Calculated properties

brucite MgH2O2 in P-3m1, at 1.5 GPa by PBE+D3(BJ) => theoretical band gap 4.63 eV
Heusler ScPd2In in Fm-3m by r2SCAN meta-GGA => theoretical band gap 0.00 eV